DD-RSH-CAM predicts that Sr_Ba in tetragonal barium titanate (P4mm) (remark: the perfect host is probably unstable at 0 K) has a shortest Sr–O bond length, q = 0 of 2.67 Å and a distance of the Sr atom from the lattice site, charge 0 of 0.09 Å.